Calculated properties

Crystal & Case & Method & Remark & Result \\
\hline
OH-terminated α-cristobalite SiO2(101) with 4.9 OH nm⁻² as single silanols & reaction O-Sn(tBu)(NMe2)2* + NH3 → O-Sn(tBu)(NH2)(NMe2)* + HNMe2 (co-reactant's ligand exchange; following O-H* + Sn(tBu)(NMe2)3 → O-Sn(tBu)(NMe2)2* + HNMe2; the grafted Sn is bonded to one O of the surface), 1.63 nm² supercell & r2SCAN+rVV10 & charges from the smooth valence density & Bader charge on the reacting O atom in the transition state -1.52 e; Bader charge on the reacting Sn atom in the transition state 1.98 e \\
bare amorphous InGaZnO4 & etch step CHF3(g) → CHF2 (on 1 O) + F (on 1 Ga), with the surface's O-Ga parted (CHF3 breaking its C-F bond), 1.16 nm² cell & r2SCAN+rVV10 & one patch of a glass that a learned potential made & Bader charge of the reacting O atom at the transition state -1.23 e; Bader charge of the reacting Ga atom at the transition state 1.99 e; Bader charge of the reacting C atom at the transition state 1.71 e; Bader charge of the reacting F atom at the transition state -0.74 e \\